DFT results

Q: What does HSE06 give for Ta3W2Mo3 [R-3m, No. 166]?
A: The density of electronic states g(E) within roughly 0.4 eV on either side of the Fermi level is 0.468 states/eV per atom.

Task: estimate the MACE-MPA-0 (machine-learned potential) result for V3Rh2Pt3 [Pm, No. 6].
Answer: vt (polycrystal) 2.573 km s⁻¹ and θD from the mean sound velocity 353.6 K

Task: estimate the HSE06 result for sulfur incorporated on the oxygen sublattice (S_O) in Ca4NiO6 [R-3c, No. 167] (1 in 24).
Answer: cell parameter a 9.214 Å, c lattice constant 11.21 Å, mean distance between the dopant and the closest atom 2.201 Å and relative change in volume per atom 3.173 %

Task: estimate the PBEsol+SOC result for tin incorporated on the platinum sublattice (Sn_Pt) in damiaoite (PtIn2) (25% Sn).
Answer: density of electronic states g(E) within roughly 0.4 eV on either side of the Fermi level 0.335 states/eV per atom

Q: What does HSE06 give for LiScPb2O6 [R3, No. 146] (remark: doubtful)?
A: The computed width of the largest electronic gap close to EF is 2.260 eV.

Task: estimate the PBEsol result for lead incorporated on the silicon sublattice (Pb_Si) (5-fold site) in CaCu4Si3 [P4/mmm, No. 123] (1 in 12) (remark: doubtful).
Answer: substitutional energy 1.0 eV

Task: estimate the r2SCAN result for gadolinium incorporated on the lanthanum sublattice (Gd_La) in T′-La2CuO4 (1 in 10).
Answer: density of electronic states g(E) within roughly 0.4 eV on either side of the Fermi level 0.136 states/eV per atom, near-EF spin polarization 9.63 %, net spin magnetic moment per cell 6.455 Bohr magnetons and largest single-site spin moment (m_max) 6.916 Bohr magnetons

Task: estimate the HSE06 result for tellurium incorporated on the selenium sublattice (Te_Se) (3-fold site) in LaZr4Se8 [R-3m, No. 166] (1 in 16).
Answer: substitutional energy 0.8 eV

Task: estimate the LDA result for a neutral copper interstitial (Cu_i) in InGa5N5As [Cm, No. 8] (36-atom cell, from the pure elements) (remark: doubtful: it includes the strain energy of another functional's geometry).
Answer: defect formation energy 2.2 eV

Q: What does HSE06 give for a neutral Mg interstitial in MgCd2Zn4Te7 [R3m] (42-atom cell, from the pure elements)?
A: The defect formation energy is 1.3 eV.

Task: estimate the PBEsol result for the (010) face of Mg2Cd3S4Se [Imm2, No. 44] (8.2 Å film).
Answer: E_vac − E_CBM 4.0 eV

Q: What does r2SCAN give for Cr substituting for Pt in L10 CoPt [P4/mmm] (12.5% Cr)?
A: The density of electronic states g(E) within roughly 0.4 eV on either side of the Fermi level is 0.954 states/eV per atom, the near-EF spin polarization is -40.97 %, the net spin magnetic moment per cell is 21.52 Bohr magnetons and the largest single-site spin moment (m_max) is 2.717 Bohr magnetons.